| compound | symmetry | case | theory | magnetic moment [Bohr magnetons per atom] |
|---|---|---|---|---|
| NbCo5 | Cmmm | on the lattice of NbIr5 | r²SCAN+rVV10 | 1.36 |
| Fe2Bi2O7 | C2/m | - | rev-vdW-DF2 | 0.55 |